First-principles data

(111)-oriented Nb3Mo surface (P4/mmm, no. 123)
functional: r2SCAN meta-GGA
surface energy per unit area: 2.64 J m⁻²

Fe3Al13 (R3c, no. 161)
functional: r2SCAN meta-GGA
formation energy per atom: -0.16 eV/atom

ordered Zr0.9375Ti0.0625O2 (P1, no. 1)
functional: r2SCAN meta-GGA
net spin moment: 0.00 μ_B/atom

Cu3Nb2O8 (P-1), compare: mixture
functional: GGA-PBEsol
PBEsol equilibrium volume: 11.42 Å^3/atom
E_form at the PBEsol level: -1.672 eV/atom
highest PBEsol on-site magnetic moment: 0.53 μ_B